First-principles data

crystal  case  theory  result
surface-bound Si atom on the Al-terminated RuAl(100) slab  lowest-energy site at a coverage of 1.4 Si/nm²  rev-vdW-DF2  height of the silicon atom over the uppermost atoms of the pristine surface 1.61 Å; shortest Si–Al distance 2.56 Å; shortest Si–Ru distance 2.99 Å; Bader net atomic charge Q(Si) -1.49 e
substitutional Si at the Al site 4.3 Å below the Al/Rh-terminated RhAl(110) surface  -  rev-vdW-DF2  height of the silicon atom over the uppermost atoms of the pristine surface -4.31 Å; Δr(Si) relative to the lattice site 0.00 Å; shortest Si–Rh distance 2.48 Å; shortest Si–Al distance 3.01 Å; Bader net atomic charge Q(Si) 0.77 e; maximal displacement magnitude among host atoms 0.07 Å
atomic Si adsorbate on the Rh(111) slab  lowest-energy site at a coverage of 1.8 Si/nm²  rev-vdW-DF2  height of the silicon atom over the uppermost atoms of the pristine surface 1.69 Å; shortest Si–Rh distance 2.32 Å; Bader net atomic charge Q(Si) 0.80 e
atomic Si on the Cu(111) surface  2.0 Si atoms/nm², most stable site  rev-vdW-DF2  height of the silicon atom over the uppermost atoms of the pristine surface 1.76 Å; shortest Si–Cu distance 2.31 Å; Bader net atomic charge Q(Si) 0.31 e
Si in place of one N atom 2.4 Å below the N-terminated ε-TaN(10-11) surface  -  rev-vdW-DF2  height of the silicon atom over the uppermost atoms of the pristine surface -2.21 Å; Δr(Si) relative to the lattice site 0.25 Å; shortest Si–Ta distance 2.29 Å; shortest Si–N distance 2.58 Å; Bader net atomic charge Q(Si) -0.23 e; maximal displacement magnitude among host atoms 0.42 Å